Relaxed structures from a DFT study of Hf(NEtMe)4 adsorbed on fluorinated bixbyite Y2O3(111), with 3.1 bridging F per nm²

They can include metastable forms and reference structures, such as a clean host or a free molecule. Learned potentials proposed many of the starting structures, and made any amorphous part.

A slab (C12F12H32HfN4O66Y48), relaxed in r2SCAN+rVV10 with the first 43 atoms held:
175
Lattice="14.9658 0 0 -7.4829 12.9608 0 0 0 33" pbc="T T F"
F 4.047 0.017 5.001
F 12.923 3.493 5
F 5.474 9.456 5.006
F 0.049 6.609 5.212
F -1.782 9.61 5.212
F 1.732 9.696 5.212
O 3.622 6.319 5.573
O -3.82 6.661 5.574
O 0.197 12.935 5.573
O 10.936 0.109 5.799
O 9.258 3.16 5.781
O 2.113 3.43 5.799
O 5.593 3.358 5.781
O 7.597 6.435 5.781
O 9.4 9.412 5.8
Y -1.974 5.538 6.064
Y 3.67 8.479 6.064
Y -1.698 11.896 6.064
Y 3.773 2.04 6.223
Y 7.346 2.067 6.154
Y 11.31 2.242 6.223
Y 9.499 5.325 6.154
Y 5.602 5.561 6.154
Y 7.366 8.671 6.223
Y 0 8.637 6.348
Y 1.764 5.469 6.401
Y -3.626 8.694 6.401
Y 1.86 11.75 6.401
Y 0.272 2.369 6.498
Y -5.563 11.536 6.499
Y 5.291 12.004 6.497
O 1.866 0.789 6.745
O 13.347 1.215 6.743
O 7.237 10.947 6.746
O 5.519 0.789 7.097
O 11.52 4.381 7.097
O -0.263 4.499 7.071
O 5.409 7.783 7.095
O 3.713 10.479 7.072
O -3.451 10.934 7.072
O -1.658 7.551 7.281
O 1.77 7.746 7.28
O -0.112 10.617 7.281
O 7.591 2.3 8.318
O 5.698 5.217 8.312
O 9.165 5.385 8.305
O 11.02 1.935 8.482
O 3.661 2.437 8.472
O 7.763 8.582 8.454
O 2.054 5.154 8.618
O -4.039 8.605 8.608
O 1.99 12.157 8.632
O 0.252 2.148 8.705
O -5.756 11.669 8.71
O 5.501 12.1 8.707
Y 2.115 0.937 9.076
Y 13.098 1.363 9.077
Y 7.232 10.655 9.089
Y 5.642 1.336 9.206
Y 10.967 4.182 9.196
Y 5.829 7.403 9.184
Y 0.013 4.334 9.278
Y -3.746 10.785 9.28
Y 3.732 10.796 9.281
Y 7.486 4.302 9.38
Y 9.123 1.218 9.537
Y 3.981 4.425 9.488
Y 1.869 7.303 9.507
Y 9.333 7.296 9.451
Y -2.113 7.679 9.504
Y 0.22 10.947 9.52
O -0.228 6.493 9.877
O 1.968 9.534 9.888
O -1.758 9.904 9.88
O 4.015 0.007 9.954
O 12.95 3.488 9.956
O 5.487 9.452 9.987
O 7.2 0.053 10.222
O 11.304 6.194 10.173
O 3.919 6.702 10.162
O 9.258 3.38 10.434
O 7.405 6.343 10.353
O 5.826 3.201 10.451
O 13.204 0.864 11.298
O 1.628 1.105 11.305
O 7.608 10.983 11.326
O 0.288 4.142 11.485
O -4.079 10.655 11.48
O 3.811 11.156 11.465
O 3.442 4.281 11.591
O 9.46 7.848 11.553
O 9.474 0.844 11.683
O 1.623 7.488 11.83
O -1.851 7.8 11.823
O 0.172 10.612 11.872
Y -1.722 3.178 12.143
Y -0.211 6.26 12.118
Y 2.192 9.681 12.129
Y -2.006 10 12.107
Y -3.905 12.9 12.135
Y 14.963 -0.001 12.245
Y 5.628 9.864 12.186
Y 3.624 6.457 12.378
Y -3.745 6.581 12.386
Y 11.334 0.147 12.507
Y 1.94 3.098 12.537
Y 7.639 6.597 12.496
Y 9.176 9.723 12.54
Y 0.079 12.795 12.516
Y 5.406 3.386 12.631
Y 9.395 3.047 12.655
O -1.992 12.15 12.716
O -2.07 5.201 12.817
O 5.673 5.586 12.751
O 4.011 8.589 12.822
O 11.413 2.339 12.927
O 9.38 5.284 12.907
O 3.775 1.959 13.017
O 7.287 8.691 13.061
O 7.337 2.109 13.24
F -0.054 2.035 13.39
F 5.744 11.915 13.402
F -5.699 11.996 13.396
F 1.828 5.232 13.538
F -3.888 8.749 13.532
F 2.139 11.768 13.461
H 4.666 1.017 14.749
H 7.648 4.708 14.889
H -2.009 11.576 14.947
H 9.779 0.617 14.981
H 11.195 1.654 15.05
H 6.192 5.684 15.011
H 4.05 4.657 15.135
N 5.863 3.599 15.166
H 11.043 3.942 15.239
N 9.374 2.652 15.272
H 0.338 10.87 15.338
Hf 7.331 2.025 15.416
C 6.685 4.789 15.415
N -0.385 12.859 15.378
C 10.219 1.468 15.522
H 3.914 2.933 15.457
H 9.511 4.746 15.56
C 4.704 0.47 15.697
C 4.513 3.815 15.688
H 1.58 12.061 15.657
C -1.731 12.345 15.679
C 10.079 3.84 15.761
C 0.541 11.827 15.848
H 3.707 0.051 15.852
H 4.887 1.175 16.516
H 6.897 4.967 16.474
H -1.714 11.85 16.661
H 10.287 3.798 16.835
H 0.421 11.639 16.924
H 11.052 0.158 17.014
C 10.445 1.065 16.978
C 4.408 4.123 17.179
H 4.851 5.088 17.429
H 9.503 0.879 17.493
H 10.985 1.841 17.521
N 7.295 2.054 17.525
H 3.358 4.156 17.48
H 8.242 3.937 17.598
H 4.917 3.354 17.76
H 6.76 0.077 17.882
C 7.798 3.197 18.264
C 6.97 0.982 18.449
H 4.86 1.369 18.832
H 7.027 3.718 18.85
H 8.587 2.892 18.973
H 7.854 0.757 19.075
C 5.79 1.24 19.389
H 5.943 2.129 20.003
H 5.66 0.392 20.066

A slab (C12F12H32HfN4O66Y48), relaxed in r2SCAN+rVV10 with the first 43 atoms held:
175
Lattice="14.9658 0 0 -7.4829 12.9608 0 0 0 33" pbc="T T F"
F 4.047 0.017 5.001
F 12.923 3.493 5
F 5.474 9.456 5.006
F 0.049 6.609 5.212
F -1.782 9.61 5.212
F 1.732 9.696 5.212
O 3.622 6.319 5.573
O -3.82 6.661 5.574
O 0.197 12.935 5.573
O 10.936 0.109 5.799
O 9.258 3.16 5.781
O 2.113 3.43 5.799
O 5.593 3.358 5.781
O 7.597 6.435 5.781
O 9.4 9.412 5.8
Y -1.974 5.538 6.064
Y 3.67 8.479 6.064
Y -1.698 11.896 6.064
Y 3.773 2.04 6.223
Y 7.346 2.067 6.154
Y 11.31 2.242 6.223
Y 9.499 5.325 6.154
Y 5.602 5.561 6.154
Y 7.366 8.671 6.223
Y 0 8.637 6.348
Y 1.764 5.469 6.401
Y -3.626 8.694 6.401
Y 1.86 11.75 6.401
Y 0.272 2.369 6.498
Y -5.563 11.536 6.499
Y 5.291 12.004 6.497
O 1.866 0.789 6.745
O 13.347 1.215 6.743
O 7.237 10.947 6.746
O 5.519 0.789 7.097
O 11.52 4.381 7.097
O -0.263 4.499 7.071
O 5.409 7.783 7.095
O 3.713 10.479 7.072
O -3.451 10.934 7.072
O -1.658 7.551 7.281
O 1.77 7.746 7.28
O -0.112 10.617 7.281
O 7.563 2.334 8.307
O 5.677 5.228 8.322
O 9.15 5.413 8.31
O 11.032 1.942 8.45
O 3.653 2.446 8.482
O 7.763 8.573 8.47
O 2.054 5.149 8.634
O -4.044 8.607 8.622
O 1.993 12.148 8.605
O 0.246 2.138 8.709
O -5.742 11.669 8.707
O 5.498 12.108 8.709
Y 2.12 0.938 9.083
Y 13.093 1.365 9.086
Y 7.236 10.662 9.075
Y 5.629 1.365 9.196
Y 10.98 4.207 9.181
Y 5.819 7.403 9.206
Y -0.001 4.324 9.278
Y -3.728 10.793 9.28
Y 3.729 10.809 9.281
Y 9.137 1.224 9.442
Y 7.464 4.326 9.388
Y 1.896 7.282 9.521
Y 9.325 7.299 9.482
Y -2.101 7.684 9.51
Y 0.233 10.929 9.498
Y 3.978 4.445 9.552
O -0.215 6.485 9.88
O 1.985 9.515 9.879
O -1.745 9.904 9.879
O 4.031 0.018 9.976
O 12.922 3.476 9.979
O 5.474 9.475 9.958
O 7.205 0.047 10.148
O 11.317 6.204 10.174
O 3.939 6.683 10.229
O 5.771 3.244 10.446
O 9.279 3.386 10.361
O 7.354 6.324 10.44
O 13.193 0.878 11.323
O 1.655 1.113 11.32
O 7.626 11.029 11.284
O 9.576 0.826 11.525
O 0.263 4.063 11.453
O -4.033 10.667 11.485
O 3.769 11.142 11.493
O 9.487 7.833 11.588
O 3.474 4.321 11.715
O -1.83 7.806 11.836
O 0.209 10.628 11.828
O 1.638 7.484 11.852
Y -0.209 6.213 12.118
Y 2.185 9.658 12.111
Y 5.623 9.888 12.14
Y -1.959 10.012 12.115
Y 0.003 0.008 12.243
Y -1.761 3.147 12.179
Y -3.864 12.892 12.169
Y -3.716 6.586 12.394
Y 0.118 12.884 12.36
Y 11.319 0.146 12.538
Y 9.372 3.045 12.495
Y 1.927 3.073 12.531
Y 3.544 6.452 12.549
Y 9.202 9.752 12.505
Y 7.708 6.629 12.623
Y 5.469 3.26 12.664
O 7.372 2.131 12.774
O -2.065 5.183 12.812
O 4.042 8.585 12.826
O -1.935 12.157 12.785
O 9.435 5.248 12.871
O 7.299 8.755 12.926
O 3.786 1.934 13.077
O 11.359 2.297 13.057
O 5.754 5.481 13.221
F -0.051 2.03 13.41
F 1.495 5.267 13.44
F 5.763 11.898 13.39
F -5.691 11.991 13.389
F -3.878 8.774 13.539
F 2.032 11.988 13.548
H 5.751 0.746 14.612
H 2.954 4.144 14.735
H 1.931 7.309 14.926
H 8.041 2.566 14.957
H 8.085 4.322 15.061
N 3.682 6.113 15.105
H 9.337 5.981 15.222
N 7.429 6.822 15.21
H 3.439 8.179 15.219
H 7.207 8.936 15.194
H 5.713 8.072 15.304
N 6.162 3.469 15.359
Hf 5.735 5.536 15.376
C 7.621 3.425 15.494
C 2.886 7.276 15.479
H 9.305 7.716 15.49
C 3.172 4.815 15.58
C 6.003 0.954 15.652
C 8.791 6.772 15.747
C 6.761 8.049 15.654
H 7.076 0.81 15.8
H 4.464 2.394 15.926
C 5.545 2.343 16.077
H 3.972 4.295 16.144
H 1.11 5.28 16.056
H 5.49 0.209 16.265
H 7.947 3.356 16.542
C 1.979 4.814 16.521
H 2.635 7.318 16.542
H 6.754 8.157 16.742
H 1.72 3.783 16.769
H 5.729 2.449 17.156
C 8.914 6.544 17.252
H 4.626 7.666 17.423
H 2.211 5.331 17.452
H 8.538 5.559 17.528
N 5.534 5.765 17.47
H 9.964 6.604 17.549
H 8.359 7.283 17.83
H 6.679 4.093 17.961
C 4.895 6.884 18.132
C 6.055 4.84 18.459
H 4.279 3.599 18.622
H 3.973 6.608 18.666
H 5.564 7.341 18.883
H 6.725 5.372 19.158
C 4.988 4.11 19.278
H 5.449 3.364 19.931
H 4.425 4.797 19.911

A slab (C12F12H32HfN4O66Y48), relaxed in r2SCAN+rVV10 with the first 43 atoms held:
175
Lattice="14.9658 0 0 -7.4829 12.9608 0 0 0 33" pbc="T T F"
F 4.047 0.017 5.001
F 12.923 3.493 5
F 5.474 9.456 5.006
F 0.049 6.609 5.212
F -1.782 9.61 5.212
F 1.732 9.696 5.212
O 3.622 6.319 5.573
O -3.82 6.661 5.574
O 0.197 12.935 5.573
O 10.936 0.109 5.799
O 9.258 3.16 5.781
O 2.113 3.43 5.799
O 5.593 3.358 5.781
O 7.597 6.435 5.781
O 9.4 9.412 5.8
Y -1.974 5.538 6.064
Y 3.67 8.479 6.064
Y -1.698 11.896 6.064
Y 3.773 2.04 6.223
Y 7.346 2.067 6.154
Y 11.31 2.242 6.223
Y 9.499 5.325 6.154
Y 5.602 5.561 6.154
Y 7.366 8.671 6.223
Y 0 8.637 6.348
Y 1.764 5.469 6.401
Y -3.626 8.694 6.401
Y 1.86 11.75 6.401
Y 0.272 2.369 6.498
Y -5.563 11.536 6.499
Y 5.291 12.004 6.497
O 1.866 0.789 6.745
O 13.347 1.215 6.743
O 7.237 10.947 6.746
O 5.519 0.789 7.097
O 11.52 4.381 7.097
O -0.263 4.499 7.071
O 5.409 7.783 7.095
O 3.713 10.479 7.072
O -3.451 10.934 7.072
O -1.658 7.551 7.281
O 1.77 7.746 7.28
O -0.112 10.617 7.281
O 7.565 2.332 8.306
O 5.679 5.231 8.321
O 9.151 5.413 8.309
O 11.031 1.94 8.45
O 3.653 2.447 8.484
O 7.763 8.572 8.471
O 2.055 5.151 8.635
O -4.044 8.608 8.621
O 1.993 12.146 8.605
O 0.247 2.138 8.709
O -5.742 11.669 8.708
O 5.499 12.107 8.709
Y 2.121 0.938 9.086
Y 13.094 1.363 9.086
Y 7.236 10.662 9.075
Y 5.628 1.367 9.197
Y 10.98 4.204 9.181
Y 5.819 7.403 9.206
Y -0.001 4.325 9.277
Y -3.726 10.794 9.28
Y 3.727 10.808 9.28
Y 9.137 1.22 9.443
Y 7.466 4.323 9.382
Y 1.898 7.284 9.526
Y 9.328 7.299 9.479
Y -2.101 7.684 9.51
Y 0.23 10.926 9.497
Y 3.979 4.45 9.555
O -0.214 6.487 9.88
O 1.984 9.517 9.88
O -1.748 9.901 9.879
O 4.034 0.018 9.981
O 12.921 3.474 9.979
O 5.474 9.474 9.958
O 7.2 0.042 10.146
O 11.318 6.201 10.172
O 3.94 6.69 10.235
O 5.775 3.252 10.438
O 9.278 3.382 10.36
O 7.357 6.321 10.441
O 13.193 0.875 11.324
O 1.653 1.11 11.319
O 7.624 11.024 11.287
O 0.26 4.062 11.449
O 9.576 0.819 11.526
O -4.033 10.667 11.486
O 3.773 11.139 11.491
O 9.49 7.83 11.585
O 3.481 4.331 11.715
O -1.835 7.804 11.836
O 0.2 10.624 11.823
O 1.634 7.49 11.858
Y -0.21 6.214 12.116
Y 2.18 9.666 12.116
Y 5.618 9.883 12.138
Y -1.962 10.008 12.12
Y 0.006 0.007 12.244
Y -1.761 3.145 12.178
Y -3.855 12.894 12.179
Y -3.717 6.58 12.391
Y 0.107 12.876 12.357
Y 11.32 0.141 12.538
Y 9.367 3.031 12.492
Y 1.931 3.079 12.521
Y 9.203 9.751 12.499
Y 3.545 6.46 12.568
Y 7.707 6.619 12.606
Y 5.476 3.272 12.662
O 7.362 2.114 12.751
O -2.065 5.181 12.811
O 4.03 8.592 12.839
O -1.935 12.149 12.815
O 9.43 5.24 12.864
O 7.298 8.738 12.913
O 3.786 1.944 13.053
O 11.357 2.293 13.055
O 5.748 5.518 13.223
F -0.048 2.032 13.407
F 1.509 5.263 13.414
F 5.764 11.891 13.39
F -5.689 11.988 13.388
F -3.881 8.773 13.539
F 2.032 11.962 13.536
H 3.512 3.959 14.7
H 8.132 4.196 14.875
H 1.954 7.245 14.898
H 7.993 2.435 14.973
H 7.181 8.858 15.004
N 6.17 3.465 15.228
N 3.677 6.047 15.159
H 3.856 8.843 15.22
H 5.977 1.386 15.336
H 9.311 5.805 15.344
N 7.456 6.797 15.334
H 9.431 7.564 15.277
C 7.622 3.377 15.403
H 2.087 4.66 15.446
Hf 5.761 5.55 15.387
H 4.481 2.261 15.499
C 3.177 4.688 15.455
H 5.769 8.019 15.518
C 8.858 6.726 15.712
C 2.731 7.055 15.664
C 6.855 8.088 15.711
C 5.528 2.277 15.805
C 3.354 8.376 16.07
H 7.945 3.413 16.45
H 3.513 4.302 16.429
H 2.573 9.057 16.42
H 2.178 6.649 16.52
H 9.013 6.777 16.797
H 4.069 8.236 16.881
C 7.073 8.574 17.136
C 5.608 2.14 17.321
H 8.119 8.831 17.313
H 6.487 9.484 17.291
N 5.564 5.617 17.49
H 5.1 1.226 17.635
H 7.617 5.133 17.555
H 6.638 2.081 17.677
H 5.13 2.99 17.81
H 3.534 5.903 17.809
H 6.76 7.838 17.872
C 6.771 5.287 18.229
C 4.436 5.723 18.393
H 6.652 4.367 18.823
H 4.277 4.762 18.921
H 7.083 6.077 18.928
H 4.681 7.799 19.005
C 4.533 6.818 19.459
H 3.609 6.85 20.041
H 5.352 6.641 20.157

A slab (C12F12H32HfN4O66Y48), relaxed in r2SCAN+rVV10 with the first 43 atoms held:
175
Lattice="14.9658 0 0 -7.4829 12.9608 0 0 0 33" pbc="T T F"
F 4.047 0.017 5.001
F 12.923 3.493 5
F 5.474 9.456 5.006
F 0.049 6.609 5.212
F -1.782 9.61 5.212
F 1.732 9.696 5.212
O 3.622 6.319 5.573
O -3.82 6.661 5.574
O 0.197 12.935 5.573
O 10.936 0.109 5.799
O 9.258 3.16 5.781
O 2.113 3.43 5.799
O 5.593 3.358 5.781
O 7.597 6.435 5.781
O 9.4 9.412 5.8
Y -1.974 5.538 6.064
Y 3.67 8.479 6.064
Y -1.698 11.896 6.064
Y 3.773 2.04 6.223
Y 7.346 2.067 6.154
Y 11.31 2.242 6.223
Y 9.499 5.325 6.154
Y 5.602 5.561 6.154
Y 7.366 8.671 6.223
Y 0 8.637 6.348
Y 1.764 5.469 6.401
Y -3.626 8.694 6.401
Y 1.86 11.75 6.401
Y 0.272 2.369 6.498
Y -5.563 11.536 6.499
Y 5.291 12.004 6.497
O 1.866 0.789 6.745
O 13.347 1.215 6.743
O 7.237 10.947 6.746
O 5.519 0.789 7.097
O 11.52 4.381 7.097
O -0.263 4.499 7.071
O 5.409 7.783 7.095
O 3.713 10.479 7.072
O -3.451 10.934 7.072
O -1.658 7.551 7.281
O 1.77 7.746 7.28
O -0.112 10.617 7.281
O 7.575 2.324 8.295
O 5.702 5.235 8.3
O 9.166 5.418 8.302
O 11.041 1.946 8.45
O 3.653 2.424 8.459
O 7.76 8.583 8.466
O 2.039 5.147 8.615
O -4.043 8.621 8.628
O 2.003 12.144 8.611
O 0.251 2.143 8.714
O -5.745 11.662 8.725
O 5.498 12.102 8.716
Y 2.12 0.93 9.091
Y 13.095 1.367 9.083
Y 7.233 10.657 9.086
Y 5.636 1.336 9.186
Y 10.99 4.217 9.186
Y 5.826 7.414 9.186
Y 0.004 4.323 9.295
Y 7.485 4.323 9.345
Y -3.722 10.785 9.321
Y 3.73 10.806 9.296
Y 9.148 1.227 9.434
Y 3.976 4.422 9.454
Y 1.876 7.27 9.499
Y 9.337 7.306 9.488
Y -2.132 7.701 9.531
Y 0.235 10.94 9.51
O -0.25 6.495 9.879
O 1.982 9.498 9.871
O -1.727 9.916 9.902
O 4.028 0.008 9.993
O 12.943 3.481 9.982
O 5.472 9.467 9.993
O 7.216 0.064 10.157
O 11.295 6.202 10.186
O 3.936 6.681 10.168
O 9.276 3.389 10.349
O 5.793 3.226 10.376
O 7.381 6.34 10.381
O 13.18 0.885 11.314
O 1.647 1.117 11.314
O 7.598 10.991 11.318
O 9.57 0.861 11.521
O 0.281 4.147 11.518
O 3.45 4.254 11.547
O 3.74 11.124 11.532
O 9.462 7.864 11.592
O -4.011 10.636 11.569
O 1.642 7.414 11.809
O 0.257 10.671 11.845
O -1.912 7.824 11.856
Y -0.256 6.271 12.096
Y 2.183 9.587 12.088
Y -0.008 0.021 12.228
Y -1.748 3.154 12.18
Y 5.601 9.863 12.196
Y -1.888 10.047 12.196
Y -3.86 12.905 12.196
Y 3.651 6.393 12.397
Y 0.127 12.94 12.386
Y 11.304 0.163 12.55
Y 1.965 3.094 12.548
Y 9.363 3.051 12.494
Y 5.459 3.314 12.525
Y -3.765 6.549 12.459
Y 7.617 6.577 12.526
Y 9.129 9.762 12.527
O -2.079 5.183 12.784
O 9.357 5.246 12.819
O 4.015 8.537 12.817
O -1.915 12.217 12.782
O 7.366 2.196 12.886
O 5.701 5.483 12.903
O 7.258 8.692 13.047
O 3.805 1.97 13.068
O 11.364 2.322 13.058
F -0.055 2.03 13.396
F 5.755 11.909 13.39
F -5.715 12.043 13.351
F 1.981 5.181 13.607
F 2.015 12.188 13.64
H 0.265 8.541 13.674
F -4.093 8.662 13.725
H -0.874 7.378 14.35
H 0.125 10.873 14.507
C -0.319 8.299 14.586
H 8.932 7.344 14.754
N -1.317 9.345 14.817
H 10.044 5.034 15.086
H 8.726 9.469 15.202
C -0.677 10.607 15.21
H -1.407 11.415 15.197
H -3.283 12.625 15.249
H -2.449 4.775 15.305
H 1.299 7.159 15.429
H -6.197 11.223 15.446
N -3.542 6.579 15.48
C 8.951 6.778 15.691
C 0.66 7.999 15.715
Hf -3.114 8.64 15.709
C 10.169 5.882 15.771
H -1.474 6.163 15.767
H 8.029 6.194 15.759
H -4.921 12.943 15.827
C -2.452 5.697 15.899
H 1.304 8.853 15.93
C -5.861 10.264 15.856
N -4.425 10.198 16.009
C -3.919 12.646 16.139
H -0.212 10.568 16.2
H 8.932 7.514 16.5
H 0.123 7.733 16.627
H 3.948 0.46 16.806
H 10.217 5.452 16.786
H 8.579 10.126 16.816
C -3.92 11.288 16.837
H -2.538 5.432 16.962
H -2.892 11.052 17.14
N -2.489 8.434 17.67
H -0.782 9.656 17.765
H -4.497 11.353 17.775
H -3.95 6.972 17.962
C -1.474 9.134 18.425
C -3.367 7.681 18.558
H -4.991 9.106 18.698
H -0.878 8.435 19.033
H -1.885 9.886 19.115
H -2.761 7.072 19.248
C -4.341 8.539 19.368
H 9.999 7.91 20.006
H -3.821 9.248 20.012
